Computed values

Formula & Space group & Functional & Ionization energy [eV] \\
\hline
inverse perovskite Ba3GeO (1 0 0) surface & Pnma & r²SCAN+rVV10 & 1.79 \\